DFT results

## tetragonal MgHg4Se5 (I-4m2), interstitial Na atom (Na_i)
the study of a defect (r2SCAN+rVV10, against HSE06's band edges) results
E_form (mid-gap Fermi level, growth conditions favoring the defect): -0.22 eV
interstitial E_f at E_F = E_g/2 (elemental chemical potential): -2.00 eV

## orthorhombic Er2TeS2 (Immm)
r2SCAN+rVV10 results
crystal density: 6.07 g/cm3
E_compound − E_competing phases: 6 meV per atom